- monoclinic Al2GaIn2P5 (Cm): DFT (r2SCAN) lattice constant a 6.903 Å, lattice constant b 3.986 Å, lattice constant c 16.46 Å
- tetragonal ordered Ba0.5Sr0.5F2 (P4/mmm): DFT (PBE) (remark: doubtful: it includes the strain energy of another functional's geometry) energy of mixing from BaF2 and SrF2 in the Fm-3m structure 16.57 meV/atom
- hexagonal ZnKP (P63/mmc), under -1% of biaxial strain in the (0001) plane: vdW-DF-cx computed widest gap near the Fermi level 1.022 eV, computed gap between filled and empty levels 1.022 eV
- Ga2TeSe (P63mc), sheet, 2 layers: r²SCAN+D3(BJ) cleavage energy 0.27 J/m²
- cubic ZnTlY3P4 (P-43m), mercury-on-thallium substitution, 1 in 4: DFT (PBE) lattice constant a 6.466 Å, mean distance from the doped site to its 4 nearest neighbours 2.997 Å, change in volume per atom -0.987 %
- rhombohedral Zn3Cd2S3Te2 (R3m), antimony-on-tellurium substitution (site 2 of 2), 1 in 8: r²SCAN+D3(BJ)-ATM (remark: doubtful: the moment doesn't fit the electron count, so bands are partly filled on this k-mesh) net spin moment of the cell 0.556 μB, largest spin moment on one atom 0.102 μB
- rhombohedral YKS2 (R-3m): DFT (r2SCAN) lattice constant a 4.042 Å, lattice constant c 21.95 Å, density 3.082 g/cm³, mean distance to the nearest neighbour 2.871 Å, shortest distance between two atoms 2.765 Å; vs experimental value: a = 4.022 Å (α-NaFeO2 type, X-ray diffraction)
- trigonal NiCoFe (P3m1): PET-OMat-S (machine-learned potential) formation energy 0.02 eV per atom
- monoclinic Sn2Hf2S3Se5 (Cm), 2D slab, 1 layer: r²SCAN+rVV10 ionization energy 6.36 eV
- rock-salt ZrC (Fm-3m), tantalum-on-zirconium substitution, 1 in 16: PET-OMat-S (machine-learned potential) substitution energy 0.14 eV
- alpha-GeTe, (11-20) facet, 10.4 Å film: HSE06@PBE computed smallest direct gap 0.926 eV
- PtNiSi2 (Pmc21), (010) surface, 17.6 Å film: DFT (PBEsol) density of states within about 0.2 eV of the Fermi level 0.439 states/eV per atom
- orthorhombic Nb7TiN8 (Pmm2): DFT-LDA (remark: doubtful: it includes the strain energy of another functional's geometry) formation energy -1.62 eV per atom
- orthorhombic ZnMg2O3 (Immm), (0 1 0) facet, 8.5 Å film: SevenNet-0 (machine-learned potential) surface energy 0.79 J/m²
- orthorhombic Zn2SrSi2 (Imm2), (0 1 0) facet, 6.6 Å film: DFT (PBE) (remark: doubtful) density of states within about 0.2 eV of the Fermi level 0.480 states/eV per atom
- orthorhombic GaInCu2O4 (Pmma), neutral missing oxygen atom (next to 1 Cu, 2 Ga and 1 In), 32-atom cell: DFT (r2SCAN) mean outward shift of the defect site's first shell of neighbours -0.078 Å, largest shift of a host atom 0.800 Å
- WGeSi (I4mm), (100) surface, 8.1 Å film: DFT (r2SCAN) work function 4.95 eV
- trigonal Nb2C (P-3m1), tantalum-on-niobium substitution, 1 in 18: DFT (PBE) lattice constant a 3.134 Å, lattice constant c 4.986 Å, mean distance from the doped site to its 3 nearest neighbours 2.195 Å, change in volume per atom -0.060 %
- tetragonal NiFe2Ir (P4/mmm): DFT (r2SCAN) magnetic moment 1.92 μB per atom
- In3Ga3Al2N8 (Cm): GFN1-xTB (tight binding) volume 14.4 Å³ per atom
- trigonal ordered Hf0.5Ti0.5S2 (P-3m1): r²SCAN+D3(BJ) volume 20.8 Å³ per atom
- rhombohedral Ni2Fe3 (R-3m), (0001) facet, 12.3 Å film: DFT-LDA density of states within about 0.2 eV of the Fermi level 1.402 states/eV per atom, spin polarisation near the Fermi level -76.75 %, largest spin moment on one atom 3.106 μB
- C49 HfGe2, (0 0 1) facet, 7.5 Å film: DFT (PBE) density of states within about 0.2 eV of the Fermi level 0.377 states/eV per atom
- cubic CoHfSi (F-43m), tantalum-on-hafnium substitution, 1 in 8: DFT (PBEsol) substitution energy -0.13 eV